Simulation summary

With PBE, we obtain for HgBiO2 (P4mm) (at 8 GPa) a change in volume of -18.24 %.

Calculations on CrPCl (P-6m2) (at 6 GPa) with rev-vdW-DF2 yield a change in volume of -12.93 %.

Calculations on NaInO2 (R-3m) (at 5 GPa) with PBE yield a change in volume of -4.927 %.

Calculations on Al2SeS (P-6m2) (at 4 GPa) with PBE+D3(BJ) yield a change in volume of -8.865 %.

Calculations on TiTa2Nb2N5 (R3m) (at 8 GPa) with PBE yield a change in volume of -2.457 %.

With PBE, we obtain for ordered Sn0.2Ge0.4Si0.4 (R3m) (at 4 GPa) a change in volume of -5.591 %.

Calculations on TiSiC2 (P3m1) (at 12 GPa) with PBE yield a change in volume of -5.726 %.

Calculations on Pb2BiTaO6 (P4/mmm) (at 9 GPa) with PBE yield a change in volume of -6.903 %.

Calculations on Co7PtPd6 (P4/mmm) (at 12 GPa) with PBEsol yield a change in volume of -4.852 %.

Calculations on MgAl2SnO6 (R32) (at 4 GPa) with r2SCAN yield a change in volume of -1.974 %.

Calculations on GaBP2 (P-4m2) (at 10 GPa) with PBEsol yield a change in volume of -7.092 %.

With PBEsol, we obtain for Fe7Co4Ni3 (P4/mmm) (at 4 GPa) a change in volume of -1.803 %.

With PBEsol, we obtain for PtNi3Al4 (R3) (at 6 GPa) a change in volume of -3.157 %.

With r2SCAN, we obtain for ScAuGe (P63mc) (at 10 GPa) a change in volume of -7.333 %.

With r2SCAN+D3(BJ), we obtain for MoReSe4 (P-6m2) (at 1.5 GPa) a change in volume of -3.410 %.

Calculations on 2H-tungsten diselenide (P63/mmc) (at 6 GPa) with rev-vdW-DF2 yield a change in volume of -8.914 %.

Calculations on Ba2CuSe3 (P-6) (at 1.5 GPa) with r2SCAN yield a change in volume of -5.078 %.

Calculations on GeSb2S4 (R3m) (at 3 GPa) with rVV10 yield a change in volume of -6.229 %.

Calculations on TlGaBi2 (P4/mmm) (at 6 GPa) with PBE yield a change in volume of -11.02 %.

Calculations on HfSnS2Se2 (P3m1) (at 1 GPa) with PBE+D3(BJ) yield a change in volume of -2.873 %.

With PBEsol, we obtain for MnNiAsBr (P3m1) (at 8 GPa) a change in volume of -10.14 %.

Calculations on ScCuCr2S4 (P4/mmm) (at 2.5 GPa) with r2SCAN yield a change in volume of -3.159 %.

With PBEsol, we obtain for In6P3As2Sb (P-4m2) (at 2 GPa) a change in volume of -3.151 %.

With PBE+D3(BJ), we obtain for MoSbBr (P-6m2) (at 2 GPa) a change in volume of -3.607 %.